DFT results

Formula & Symmetry & System & Functional & Remark & Result \\
\hline
BaLaTi$_{2}$O$_{6}$ & P4/mmm, #123 & yttrium substituting for barium, 1 out of 4 & r²SCAN+SOC & doubtful: it includes the strain energy of another functional's geometry & substitutional energy 1.03 eV \\
cobalt phosphoselenide & Pbca, #61 & - & SevenNet-0 (machine-learned potential) & - & arithmetic mean of the Voigt and Reuss shear moduli 41.97 GPa; modulus of elasticity (Hill average) 112.6 GPa; VRH Poisson's ratio 0.342; longitudinal sound speed in the polycrystalline material 5.272 km/s; isotropic aggregate V$_{S}$ 2.585 km/s; Debye temperature from elastic wave velocities 351.4 K \\
Zr2Sn3S5Se5 & P3m1 & neutral Zr vacancy (next to 3 S and 3 Se), 45-atom cell, from the pure elements & rVV10 & - & E$_{form}$ 6.36 eV \\
PtNi$_{2}$Al$_{3}$ & P-3m1, #164 & - & EAM (force field) & - & average volume per atom 13.6 Å3/atom \\
Ga$_{3}$AlP$_{3}$As & Pmm2, #25 & neutral vacant gallium site (site 3 of 3), vs. pure elements, 32 atoms/cell & GGA-PBEsol & doubtful & E$_{form}$ 3.89 eV \\
Ag$_{4}$Zn$_{5}$(100) & I4/mmm, #139 & 8.2 Å thick film & r²SCAN+SOC & - & electronic density of states near the Fermi level (within about 0.2 eV) 0.317 states/eV per atom \\
FePt4Pd & P4/mmm & (110) surface, 7.7 Å film & HSE & doubtful: it includes the strain energy of another functional's geometry & surface formation energy 1.92 J/m2 \\
MgZr$_{2}$Al & P4/mmm, #123 & neutral interstitial argon, cell size N$_{atoms}$ = 36 & HSE & - & electronic density of states near the Fermi level (within about 0.4 eV) 0.592 states/eV per atom \\
Au8Zn2Sn & C2/m & - & r²SCAN+SOC & - & calculated band gap E$_{g}$ 0.00 eV \\
VPd$_{5}$Au$_{2}$ & I4/mmm, #139 & - & PET-OMat-S (machine-learned potential) & without LO-TO splitting & top zone-centre optical mode 210 cm-1 \\
TaVCrC$_{2}$ & R3m, #160 & - & r²SCAN & - & compression modulus 270 GPa \\
HfZrSSe$_{3}$ & P3m1, #156 & iodine substituting for sulfur (next to 3 Zr), 1 out of 6 & r²SCAN+D3(BJ) & - & a-axis lattice constant 3.745 Å; unit-cell parameter c 24.87 Å; average distance from the dopant site to its 3 nearest neighbors 3.018 Å; per-atom volume change ΔV/V$_{0}$ 2.126 % \\